Calculated properties

Formula	Space group	System	Method	⟨dNN⟩ [Å]	Height difference between the highest and lowest nuclei in the film [Å]	Minimum interatomic distance [Å]
Zr2CoSi(010) surface	Pmc2_1	t_film = 5.3 Å	DFT-r2SCAN	2.378	3.604	2.235
Au3Cu(10-10) surface	P6_3/mmc	t_film = 9.7 Å	DFT-r2SCAN	2.752	7.794	2.717
Pb3SnS4(010) surface	C2/m	t_film = 6.2 Å	DFT-r2SCAN	2.693	4.098	2.520
Pd2In	Pnma	(100) surface, 11.3 Å film	DFT-r2SCAN	2.709	10.10	2.641
LaYS2	R-3m	(11-20) surface, 5.9 Å film	DFT-r2SCAN	2.740	4.061	2.633
TiTaC(11-20) surface	P3m1	t_film = 7.6 Å	DFT-r2SCAN	2.079	6.020	2.023
Sr2Pd	Pnma	(001) surface, 14.5 Å film	DFT-r2SCAN	3.044	14.32	2.941
Fe5Co6Ga(001) surface	Immm	t_film = 6.0 Å	DFT-PBEsol	2.395	4.026	2.365
Cs2PbSn2Te4	C2/m	(010) surface, 4.4 Å film	DFT-HSE06	2.969	3.985	2.732
Mg2HgZn2Se5(100) surface	I-4m2	t_film = 8.3 Å	DFT-HSE06	2.475	6.676	2.408
Pt3Bi4Te2(10-10) surface	P31m	t_film = 6.1 Å	DFT-r2SCAN	2.680	4.658	2.635
V3Mo	Cmcm	(110) surface, 9.8 Å film	DFT-r2SCAN	2.446	8.304	2.282